DFT results

At the PET-MAD-S 1.6 (machine-learned potential) level, WFr2OCl5 [I4mm] (at a pressure of 8 GPa) (remark: without LO-TO splitting) shows a highest Γ-point phonon frequency of 944 cm⁻¹.